DFT results

We ran HSE06 ΔSCF on an added N atom (bonded to 1 O at 1.48 Å, 1 Ga at 1.85 Å, 1 Al at 1.89 Å and 1 In at 2.24 Å; 0.4 Å into the amorphous InGaZnO4 from the interface) at an O vacancy with 2 N in place of 2 O beside it (charge +2; 0.8 Å into the amorphous InGaZnO4 from the interface) in a stack of amorphous Al2O3 on amorphous InGaZnO4 (remark: atoms' shifts narrowly missed their lab check; one small model of the interface; includes a wider rearrangement of the stack) and found that its core-level N 1s binding energy (from the valence band maximum of amorphous InGaZnO4, calibrated to one measured line) is 396.11 eV.
When monoclinic (P21/c) Hf0.5Zr0.5O2 with N on 3.12% of the anion sites and F on 3.12% of the anion sites (stress-free, one quasi-random Hf16Zr16O60N2F2 cell) is calculated with HSE06 on r²SCAN+rVV10 geometries (remark: not checked against measurements), the theoretical band gap (counting any defect levels) is 5.08 eV.
When MoOBr2 adsorbed on Si-terminated Mo3Si(110) precovered with 11.8 O per nm² (1.35 nm² cell) is calculated with rev-vdW-DF2 (remark: this method missed its lab check on clean surfaces; the surface itself rearranges; the layer rearranges into a higher form than its reference, and a lower one may exist; the layer has a lower arrangement that the search missed), the adsorption energy (negative if bound) is -2.51 eV and the change in adsorption energy from the clean surface (positive if weaker) is 1.69 eV.
When the reaction O-H* + Co(EtCp)2 → O-Co(EtCp)* + EtCpH (first ligand exchange) on hydroxylated (101) surface of α-cristobalite SiO2, 4.9 OH nm⁻², all single silanols (surface cell area 1.63 nm²) is calculated with RPBE//r²SCAN+rVV10 (remark: r2SCAN+rVV10 missed its lab check on barriers; a spin crossing wasn't calculated), the activation barrier (from the adsorbed state) is 1.79 eV, the transition-state energy (relative to the separated reactants) is 2.02 eV and the reverse barrier (from the adsorbed products) is 0.67 eV.